- the reaction O2* → 2 O* on Rh(211) precovered with 16.9 O per nm², 1.07 nm² cell: harmonic transition-state theory on rev-vdW-DF2 (remark: this method missed its lab check on clean surfaces' barriers; the surface itself rearranges; an adsorbed state may be short-lived; the layer has a lower arrangement that the search missed; may include a further rebuilding of the surface; the layer is metastable; the products may have a lower form, or attract) base-10 logarithm of the per-site reverse rate constant in s⁻¹ at 300 °C and unit coverages 6.8
- CCHCHCHCCC* → CCHCHCHC* + C2* on Al/Co-terminated CoAl(110): harmonic transition-state theory on RPBE//rev-vdW-DF2 (remark: the program warned about an electronic state) base-10 logarithm of the per-site reverse rate constant in s⁻¹ at 300 °C and unit coverages 2.3
- TaHCl4* + H* → TaCl4* + H2* on Al-terminated Al3Ta(110): harmonic transition-state theory on rev-vdW-DF2 (remark: this method missed its lab check on barriers; the program warned about an electronic state) base-10 logarithm of the per-site reverse rate constant in s⁻¹ at 300 °C and unit coverages -0.7
- TiCpCl3 dechlorination (TiCpCl3* + AlH(CH3)2* → TiCpCl2* + AlH(CH3)2Cl*) on the Al termination of γ-TiAl(110): harmonic transition-state theory on r2SCAN+rVV10//rev-vdW-DF2 (remark: the same calculation in rev-vdW-DF2 missed its lab check on barriers; a bond is so stretched that an adsorbate may be little more than its pieces; the energy of spin polarization is rev-vdW-DF2's; DFT didn't follow the whole path; the slab's lower magnetic state isn't used) base-10 logarithm of the per-site reverse rate constant in s⁻¹ at 300 °C and unit coverages -0.4
- reaction Al(CH3)2(Cp)* → Al(CH3)(Cp)* + CH3* on Al-terminated θ-CuAl2(001): harmonic transition-state theory on optB88-vdW//rev-vdW-DF2 (remark: the same calculation in rev-vdW-DF2 missed its lab check on barriers; a bond is so stretched that an adsorbate may be little more than its pieces) base-10 logarithm of the per-site reverse rate constant in s⁻¹ at 300 °C and unit coverages 8.1
- the reaction SiH4* → SiH3* + H* on Si-terminated C54-TiSi2(111) precovered with 4.4 CH3CH(CH3)O per nm², 1.36 nm² cell: harmonic transition-state theory on rev-vdW-DF2 (remark: this method missed its lab check on clean surfaces' barriers; the surface itself rearranges; an adsorbed state may be short-lived; the layer has a lower arrangement that the search missed; counts from the reactant's rearranged layer; the top may be too high, as its layer is in a higher form than the reactant's; the search may have missed a lower arrangement of the layer) base-10 logarithm of the per-site reverse rate constant in s⁻¹ at 300 °C and unit coverages 7.8
- CH2CH* → CH2C* + H* on the Si-terminated tetragonal WSi2(112) surface: harmonic transition-state theory on rev-vdW-DF2 (remark: this method missed its lab check on barriers; the surface itself rearranges; the barrier may be too low, as DFT didn't follow the whole path) base-10 logarithm of the per-site reverse rate constant in s⁻¹ at 300 °C and unit coverages 3.5
- surface reaction BBr(ads) → B(ads) + Br(ads) on Mo(111): harmonic transition-state theory on rev-vdW-DF2 (remark: this method missed its lab check on barriers; no saddle, as the path falls straight to the products; a reactant or product has no intact minimum) base-10 logarithm of the per-site reverse rate constant in s⁻¹ at 300 °C and unit coverages -13.6
- the reaction CH2N* → HCN* + H* on Si-terminated NbSi2(10-12): harmonic transition-state theory on optB88-vdW//rev-vdW-DF2 (remark: the same calculation in rev-vdW-DF2 missed its lab check on barriers) base-10 logarithm of the per-site reverse rate constant in s⁻¹ at 300 °C and unit coverages 2.5
- the reaction cyclo[CH(SiI)CHCHCHCH]* → cyclo[CH(Si)CHCHCHCH]* + I* on Si-terminated hexagonal MoSi2(10-11): harmonic transition-state theory on r2SCAN+rVV10//rev-vdW-DF2 (remark: the same calculation in rev-vdW-DF2 missed its lab check on barriers; the surface itself rearranges) base-10 logarithm of the per-site reverse rate constant in s⁻¹ at 300 °C and unit coverages 1.6
- RuO3(OH)* fragmentation step giving RuO3* + OH* on an Ru(10-11) slab: harmonic transition-state theory on optB88-vdW//rev-vdW-DF2 (remark: the same calculation in rev-vdW-DF2 missed its lab check on barriers) base-10 logarithm of the per-site reverse rate constant in s⁻¹ at 300 °C and unit coverages 9.4
- Si3H8* → SiH3SiHSiH3* + H* on the Si-terminated TaSi2(10-12) surface: harmonic transition-state theory on rev-vdW-DF2 (remark: this method missed its lab check on barriers; an adsorbate has partly split; the barrier may be too low, as DFT didn't follow the whole path; it probably has a faster way to split) base-10 logarithm of the per-site reverse rate constant in s⁻¹ at 300 °C and unit coverages 4.7
- the reaction TiCl* + H* → Ti* + HCl* on Al-terminated Al3Ti(110): harmonic transition-state theory on optB88-vdW//rev-vdW-DF2 (remark: the same calculation in rev-vdW-DF2 missed its lab check on barriers) base-10 logarithm of the per-site reverse rate constant in s⁻¹ at 300 °C and unit coverages 11.9
- CH3C(CH2)CH3(ads) → CH3C(CH2)CH2(ads) + H(ads) on RhAl(110) with mixed Al/Rh termination: harmonic transition-state theory on RPBE//rev-vdW-DF2 base-10 logarithm of the per-site reverse rate constant in s⁻¹ at 300 °C and unit coverages 6.2, base-10 logarithm of the reactive sticking coefficient at 300 °C -11.9
- MoF5* → MoF4* + F* on the Si-terminated Mo3Si(110) surface: harmonic transition-state theory on rev-vdW-DF2 (remark: this method missed its lab check on barriers; a bond is so stretched that an adsorbate may be little more than its pieces; further bonds break past the saddle) base-10 logarithm of the per-site reverse rate constant in s⁻¹ at 300 °C and unit coverages 3.9
- SiH3SiH* → SiH3* + SiH* on Ru/Si-terminated RuSi(110) with the CsCl structure: harmonic transition-state theory on RPBE//rev-vdW-DF2 base-10 logarithm of the per-site reverse rate constant in s⁻¹ at 300 °C and unit coverages 7.8
- elementary step SiClI2* → SiI2* + Cl* on the Si-terminated (011) surface of PtSi (axes b < a < c): harmonic transition-state theory on RPBE//rev-vdW-DF2 (remark: an earlier saddle may be higher; further bonds break past the saddle) base-10 logarithm of the per-site reverse rate constant in s⁻¹ at 300 °C and unit coverages 9.3
- Al–I scission in adsorbed Al(CH3CH(CH2)CH3)2I yielding surface-bound Al(CH3CH(CH2)CH3)2 and I fragments on Al/Sc-terminated Al3Sc(111): harmonic transition-state theory on RPBE//rev-vdW-DF2 base-10 logarithm of the per-site reverse rate constant in s⁻¹ at 300 °C and unit coverages 8.4, base-10 logarithm of the reactive sticking coefficient at 300 °C -4.5
- the reaction SiI2N(C(CH3)(NCH(CH3)2))(CH(CH3)2)* → SiIN(C(CH3)(NCH(CH3)2))(CH(CH3)2)* + I* on Ni/Si-terminated NiSi(111): harmonic transition-state theory on RPBE//rev-vdW-DF2 (remark: the surface itself rearranges; the saddle has no imaginary mode on a rigid slab; close to its periodic image, so may depend on the cell's size) base-10 logarithm of the per-site reverse rate constant in s⁻¹ at 300 °C and unit coverages 8.7